Q: What does r²SCAN give for Cs2IrO2F4 (C2/m)?
A: The effective hole mass 12° away from the [101] direction is 44 m₀.

Q: What does r²SCAN+rVV10 give for Tl3NpPu2Te6 (C2/m)?
A: The effective hole mass 9° away from the [101] direction is 0.49 m₀, the b-axis hole effective mass is 0.65 m₀ and the effective hole mass 14° away from the [10−1] direction is 1.1 m₀.

Q: What does r²SCAN+rVV10 give for Sb3AsS6 (Cmc2_1)?
A: The b-axis hole effective mass is 1.0 m₀, the hole effective mass along [100] is 2.1 m₀ and the hole eff. mass (c direction) is 2.3 m₀.

Task: estimate the r²SCAN+U+rVV10 result for CoFeBr6 (C2/m).
Answer: effective mass of holes at 2° to the c-axis 2.0 m₀, hole effective mass at 2 degrees from the direction perpendicular to the bc plane 3.7 m₀ and b-axis hole effective mass 4.2 m₀

Task: estimate the r²SCAN result for LaCdSbO (P4/nmm).
Answer: mh (∥ ab) 0.26 m₀ and hole eff. mass (c direction) 1.5 m₀

Task: estimate the r²SCAN result for CeCuSe2 (P2_1/c).
Answer: effective mass of holes at 18° to the ab-plane normal 2.4 m₀, mh* (18° from a) 10 m₀ and b-axis hole effective mass 15 m₀

Q: What does r²SCAN+U give for CuFe(PO4)2 (R3)?
A: The mh (∥ ab) is 2.4 m₀ and the hole eff. mass (c direction) is 12 m₀.

Task: estimate the r²SCAN+rVV10 result for Zr2Br3Cl3 (P-62m).
Answer: hole eff. mass (c direction) 0.088 m₀